At the r2SCAN+rVV10 level, rhombohedral HfGeSe3 (R-3, no. 148) shows a magnetization M of 0.00 μ_B/atom.

According to r2SCAN+rVV10, monoclinic Al2CdTe4 (Pc, no. 7) has a magnetization M of 0.00 μ_B/atom.

At the r2SCAN meta-GGA level, trigonal AlMnAs2 (P3m1, no. 156) shows a magnetization M of 1.00 μ_B/atom.

According to r2SCAN+rVV10, Pd29Se4 (P4mm) (remark: the magnetic order is undecided) has a magnetization M of 0.22 μ_B/atom.

According to r2SCAN meta-GGA, tetragonal AlTiHf2 (I4/mmm, no. 139) (remark: the magnetic order is undecided) has a magnetization M of 0.00 μ_B/atom.

According to r2SCAN meta-GGA, tetragonal Nb3Ta2BaRbO9 (P4mm, no. 99) has a magnetization M of 0.00 μ_B/atom.

According to r2SCANh, orthorhombic Bi2O3 (P2_12_12, no. 18) has a magnetization M of 0.00 μ_B/atom.

According to r2SCAN+U, rhombohedral WO3 (R3, no. 146) has a magnetization M of 0.00 μ_B/atom.

At the r2SCAN meta-GGA level, monoclinic Nb2Na3KSbAsO12 (C2/m, no. 12) shows a magnetization M of 0.00 μ_B/atom.

According to r2SCAN meta-GGA, triclinic CsMg2B5F20 (P-1, no. 2) has a magnetization M of 0.00 μ_B/atom.

According to GGA-PBEsol, tetragonal NiBaC2 (I-4m2, no. 119) has a magnetization M of 0.00 μ_B/atom.

At the r2SCAN meta-GGA level, tetragonal Ir4Ni2Sr2KSi4As2 (I4/mmm, no. 139) shows a magnetization M of 0.00 μ_B/atom.